Simulation summary

substitutional Al at the Hf site in an amorphous HfO2 stack between TaN(001) electrodes, 2.4 Å from the terminating plane of the electrode at interface 1, local bonding 1 N + 6 O, density per area 8.0×10¹³ cm⁻² / DFT-HSE06 (remark: one site in one model; includes another atom's leaving its site) / ΔN_Bader of the electrode due to the defect (positive for electrons gained) 1.21 / atoms-in-molecules (AIM) net charge on the aluminum atom 2.54 e